Computed values

At the r²SCAN level, S in place of Ru at the metastable CSL interface of RuAl (110) and O-terminated α-quartz-structured SiO<sub>2</sub> (0001) (solute on an Ru site 0.9 Å from the interface, one per 1.26 nm², 10:6 cell match, 0° rotation, SiO<sub>2</sub> strain 1.1% and -1%) (remark: not checked against measurements; an idealized interface, with no sites tried inside the SiO2; the partner has distorted; the clean interface may be only metastable; the host has moments that may be an artifact; the interface was relaxed in a higher electronic state; it has split into two defects; the solute relaxes over 1 Å off that site) shows a segregation energy from substitutional solution in the RuAl bulk (negative when the solute is bound) of -4.49 eV.

At the PBEsol level, manganese substituted for ruthenium at the coincidence-site-lattice (CSL) interface of RuAl(110) and Ti(0001) (interfacial solute density of one atom per 1.26 nm², 10:18 surface cells in coincidence at 5.3°, titanium layer strained by -2.2% and -4.2%) (remark: not checked against measurements; an idealized interface, with no sites tried inside the Ti) shows a segregation energy at the most stable site, relative to a substitutional site in bulk RuAl (negative = favorable segregation) of 0.07 eV.

At the r²SCAN level, phosphorus on Ru sites in the RuAl(110) / Si-terminated 3C-SiC(111) coincidence interface (most compressed Ru site, solute density 1/1.64 nm⁻², coincidence cell 13:20, twist 16.1°, ε(SiC) = 0.8%, -1.3%) (remark: not checked against measurements; an idealized interface, with no sites tried inside the SiC; the host has moments that may be an artifact) shows a segregation energy from substitutional solution in the RuAl bulk (negative when the solute is bound) of 0.03 eV.

According to r²SCAN, Sn substituting for Ru at the Σ3 (111)[1-10] symmetric tilt grain boundary in RuAl with the CsCl structure (solute swapped for a Ru atom 1.2 Å from the plane of the boundary, one per 0.62 nm² of boundary area) (remark: not checked against measurements) has a segregation energy from substitutional solution in the RuAl bulk (negative when the solute is bound) of -0.03 eV.

At the RPBE level, Si in place of Ru at the RuAl(110) / TaN(0001) (WC-type, Ta-terminated) coincidence interface (1.51 nm² of interface per solute atom, surface cell ratio 6:10, relative rotation 24.7°, residual TaN strain 1.6% / -0.5%) (remark: not checked against measurements; an idealized interface, with no sites tried inside the TaN; a lower, rearranged form isn't counted) shows a segregation energy at the most stable site, relative to a substitutional site in bulk RuAl (negative = favorable segregation) of -0.22 eV.